According to vdW-DF2, the (100) surface plane of Ni4Au3 [I4/mmm] (film thickness 4.1 Å) has a magnetic moment of 0.4 μ_B/atom. At the HISS level, a freestanding sheet of TaW2S4Se2 [Cm] (2-layer-thick film) shows a calculated band gap Eg of 0.0 eV. At the r²SCAN+D3(BJ)-ATM level, the (010) surface of MgZnTe2 [Pna21] (8.9 Å film) shows a specific surface energy of 0.4 J/m^2. At the PBEsol+D3(BJ) level, In3Al3P5Sb [Pm] shows a calculated max. energy gap near EF of 0.238 eV and a calculated gap between the highest occupied and lowest unoccupied levels of 0.238 eV. At the r²SCAN-L level, the (001) surface of CaPd4Ge2 [P42/mnm] (5.8 Å film) shows a density of states N(E) averaged over approximately EF ± 0.2 eV of 0.396 states/eV per atom. According to HISS, a (100) surface slab of RuCuAl4 (thickness of about 12 Å, with substitution of the outermost Al by In) has a WF of 4.2 eV. At the vdW-DF3-opt1 level, In2SeS [Pmn21] (remark: doubtful: it includes the strain energy of another functional's geometry) shows an E_f of -0.5 eV/atom. According to PBEsol, Cs4Na2Li2Te3Se [Fmm2] has a speed of sound (longitudinal, polycrystalline) of 2.636 km s⁻¹, a speed of sound (shear waves, polycrystal) of 1.436 km s⁻¹ and a Debye temperature ΘD from the average sound velocity of 145.4 K.